- bare Cu(111), reaction [CH3O3S]* + HfCp(NMe2)3 → NMe2* + [CH3O3S]Hf(C5H5)(NMe2)2* (HfCp(NMe2)3 = (cyclopentadienyl)tris(dimethylamido)hafnium) at a full inhibitor layer of methanesulfonic acid (bound by MeSO3H → CH3SO3* + ½ H2; 5.4 per nm²), less one molecule per cell,, 1.48 nm² cell: r2SCAN+rVV10 (remark: an unconfirmed saddle; the reference layer relaxed to a lower form) q$_{Bader}$ of the reacting Cu atom at the transition state 0.14 e, q$_{Bader}$ of the reacting O atom at the transition state -1.43 e, q$_{Bader}$ of the reacting Hf atom at the transition state 2.51 e, q$_{Bader}$ of the reacting N atom at the transition state -1.16 e